Ga₂SrH₂ [P3̄m1] by r2SCAN meta-GGA → reflectance (450 nm) 42 %, reflectance (550 nm) 41 %, reflectance (633 nm) 42 %, reflectance (650 nm) 42 %
AgTe3I [Pmna] by r2SCAN+rVV10 → mean Bader charge (Ag) 0.24 e, mean Bader charge (Te) 0.07 e, mean Bader charge (I) -0.45 e
Zn₃Pt₂Ca₂ [C2/m] by r2SCAN meta-GGA → states at the Fermi level 0.45 per eV per atom
Sn₄InTe₅ [R3̄m] by r2SCAN+rVV10 → width of hyperbolic range 0.00 eV, mean interband ε2 from 800 to 2500 nm 31
ZnNi₉Mn₂ [P4/mmm] by r2SCAN meta-GGA → absorption of a small sphere in water (400 to 700 nm) 13 μm²/μm³, absorption of a small sphere in water (700 to 1350 nm) 4.8 μm²/μm³
Sn₃Pt₂Ba₃ [Cmcm] by r2SCAN meta-GGA → electrons per atom (filled shells, Sn 5p) 3.3, band centre from the Fermi level (filled shells, Sn 5p) -2.22 eV
AgMn₂Ti₃ [P4/mmm] by r2SCAN meta-GGA → electrons per atom (filled shells, Ti 3d) 2.9, band centre from the Fermi level (filled shells, Ti 3d) -1.77 eV, electrons per atom (filled shells, Mn 3d) 6.0, band centre from the Fermi level (filled shells, Mn 3d) -1.45 eV, electrons per atom (filled shells, Ag 4d) 9.8, band centre from the Fermi level (filled shells, Ag 4d) -5.44 eV
TiCuGeAs [P4/nmm] by r2SCAN meta-GGA → interband ε2 (3 eV) 19, interband ε2 (5 eV) 10
In₂Ba₅As [I4/mcm] by r2SCAN meta-GGA → nearest neighbours (In–In) 2.87 Å, nearest neighbours (Ba–In) 3.55 Å, nearest neighbours (Ba–As) 3.66 Å
Zr2Te [C2/m] by r2SCAN meta-GGA → electrons per atom (filled shells, Zr 4d) 3.2, band centre from the Fermi level (filled shells, Zr 4d) -1.98 eV, electrons per atom (filled shells, Te 5s) 1.6, band centre from the Fermi level (filled shells, Te 5s) -13.07 eV, electrons per atom (filled shells, Te 5p) 4.3, band centre from the Fermi level (filled shells, Te 5p) -4.93 eV
ZrUBa₃S₆ [R3̄c] by r2SCAN+rVV10 → field gradient Vzz (Ba) 4.88 ×10²¹ V/m², field gradient's asymmetry (Ba) 0.58, quadrupole coupling size (Ba) 27.9 MHz, highest NQR line (Ba) 14.7 MHz, field gradient Vzz (Zr) -9.08 ×10²¹ V/m², field gradient's asymmetry (Zr) 0.00
Zn₃PtBa [Cmcm] by r2SCAN meta-GGA → permittivity at 633 nm (ε1) -9.3, permittivity at 633 nm (ε2) 12
ordered CaZn₂Ge₁.₅Si₀.₅ [P4̄m2] by r2SCAN meta-GGA → electrons per atom (filled shells, Si 3p) 3.4, band centre from the Fermi level (filled shells, Si 3p) -3.57 eV
C₁₂H₁₇NO₄ [C2/c] by r2SCAN+rVV10 → elastic constant (C46) -1.2 GPa
Hg₂BaF₈ [I422] by r2SCAN meta-GGA → sizes of spin moments (with spin-orbit coupling, Hg) 0.33 μB, sizes of spin moments (with spin-orbit coupling, F) 0.16 μB
AlNiLa₃S₇ [P6₃] by r2SCAN shifted to the HSE06 gap → onset of direct absorption at 1 per μm 3.08 eV, calculated onset above band gap 0.10 eV, onset of direct absorption at 10 per μm 3.15 eV, direct absorption at 589 nm 0.00 per μm, efficiency of an ideal solar cell 0.5 μm thick by direct absorption 3.3 %